Calculated properties

compound	symmetry	system	functional	result
CsYbBr₃	Pm-3m, #221	electron transport	HSE06 + SOC	Seebeck coefficient S at T = 900 K and doping concentration 1e+18 cm⁻³ -492 uV/K; Seebeck coefficient S at T = 900 K and doping concentration 1e+19 cm⁻³ -297 uV/K; Seebeck coefficient S at T = 900 K and doping concentration 1e+20 cm⁻³ -130 uV/K
FrOs2O6	Fd-3m	-	r²SCAN	Fr RMS displacement per axis at 298 K 0.126 Å; Os RMS displacement per axis at 298 K 0.054 Å; O RMS displacement per axis at 298 K 0.086 Å